First-principles data

nickel boride (Ni2B) (I4/mcm), neutral native B interstitial, supercell size: 24 atoms, chemical potential limit: Ni-rich / MACE-MPA-0 (machine-learned potential) / E_f: 2.95 eV